Simulation summary

Formula  Symmetry  Case  Functional  Remark  Lattice thermal conductivity κL at 300 K with the defect modeled as a massless force-constant perturbation [W/(m K)]
3C-carborundum  F-43m  Fe at an interstitial site, charge q = 0, 2S = 2, n_def = 1×10²⁰ cm⁻³  r²SCAN + T-matrix and Boltzmann transport  this method missed its lab check; leaves out scattering by the defect's spin or reorientation; may not be converged in the phonon mesh  252